## ScAl7N8 (space group Cm), interstitial Co, an ordered alloy
r²SCAN results
distance from the Co atom to its nearest neighbour, N (charge +3): 1.93 Å
distance from the Co atom to its nearest neighbour, N (charge +2): 1.93 Å
distance from the Co atom to its nearest neighbour, N (charge +1): 1.99 Å
distance from the Co atom to its nearest neighbour, N (charge 0): 1.85 Å
distance from the Co atom to its nearest neighbour, N (charge -1): 1.88 Å